ferroelectric orthorhombic HfO2, titanium–fluorine defect pair (TiHf–FO), charge -1, spin 1, on the O site with 3 Hf at a mean 2.10 Å, about C1 symmetry, nucleus: Ti with 6 O at 2.16 to 2.39 Å and 1 F at 2.20 Å, part of the defect and with the most spin
functional: DD-PBE0 on HSE06 geometries
remark: the electron may be partly the host's own
Voronoi spin population of the atom: 1.659 electrons

4H-SiC in P63mc, No. 186, magnesium–carbon defect pair (MgSi–CSi), 4H polytype, charge +1, spin 3/2, on the hexagonal site of Si and the quasi-cubic site of Si, about Cs symmetry, nucleus: Si with 4 C at 1.87 to 1.88 Å, 1.87 Å from the atom with the most spin
functional: DD-PBE0 on HSE06 geometries
Voronoi spin population of the atom: 0.008 electrons